First-principles data

r²SCAN+rVV10 predicts that Au6MgSc5 in Immm, #71 has a net magnetic moment μ of 0.00 μB/atom.

a search for surface states (r²SCAN) gives CdBeS2 in I-42d (remark: may differ on a face or cut of like energy) a calculated energy range of the band gap covered by surface states of 0.00 eV, a calculated in-gap extent of occupied surface states above the bulk VBM of 0.00 eV and a calculated extension of empty surface states into the gap from the conduction band edge of 0.00 eV.

DFT-r2SCAN gives NbZr2C3 in Pnma, #62 a shear modulus of elasticity of 192 GPa and a Young modulus of 461 GPa.

derived from HSE06, and from the study of doping limits (r²SCAN+rVV10, against HSE06's band edges) gives Al2BaTe4 in P4/nbm, #125 a doping-limit window width of 2.29 eV.

DFT-PBEsol gives Zr7N8 in P-1, #2 a ρ of 6.71 g/cm^3, an energy above the lowest-energy combination of other phases of -7 meV/atom and a D(EF) of 0.23 per eV per atom.

DFT-PBEsol gives the (221) surface of LuRh3B in Pm-3m an E_surf of 2.58 J/m2.

DFT-r2SCAN gives ZrPbO3 in I4/m, #87 a net magnetic moment μ of 0.00 μB/atom.

DFT-HSE06 gives kesterite SnZnAg2Te4 a calculated smallest valence-to-conduction band separation at the same k-point of 0.85 eV and a calculated band-gap energy (incl. SOC) of 0.62 eV.

r²SCAN+rVV10 predicts that Sc4C3 in I-43d, #220 has a formation energy per atom of -0.67 eV/atom.

DFT-r2SCAN gives Nb3SeS3 in P2_1/m, #11 a cell volume per atom of 19.9 Å^3/atom.

DFT-r2SCAN gives PdTa in P4/nmm, #129 a net magnetic moment μ of 0.00 μB/atom.

DFT-r2SCAN gives Ga3Ti5 in I4/mcm, #140 a shear modulus of elasticity of 75 GPa and a Young modulus of 186 GPa.